First-principles data

crystal	functional	remark	result
interface of ErAs(001) on GaAs(001), ending in As	r2SCAN meta-GGA	an idealized interface; this method failed its lab check on Si and Ge	Schottky barrier height for electrons, φBn 0.99 eV; Schottky barrier height to p-type material, φBp -0.03 eV
CaSi deposited on Si(111), with Ba segregation	r2SCAN meta-GGA	-	specific interface energy γi 0.28 J m⁻²